Crystal	System	Functional	Remark	Single stable charge state over the full range of EF in the Ge gap [e]
P atom on the Ge dangling-bond site, back-bonded to two Ge and one O, near the GeO2/Ge(001) interface	located in Ge, interface 1 at a distance of 0.8 Å	TASK	one site in one model; shallow levels aren't counted	0.00